Simulation summary

rev-vdW-DF2 gives the reaction Ir(C2H4)2(acac)* → Ir(C2H4)2* + acac* on Ir(111) precovered with 5.6 NH per nm² (1.61 nm² cell, acac: acetylacetonate) (remark: the layer has a lower arrangement that the search missed; the search may have missed a lower arrangement of the layer) a transition-state Ir–O bond length for the bond being broken of 2.71 Å, an absolute value of the transition-state imaginary frequency, frozen slab of 49 cm^-1, a Bader charge on the adsorbate in the transition state (net) of -0.47 e and a zero-point energy contribution to the forward activation barrier of -0.06 eV.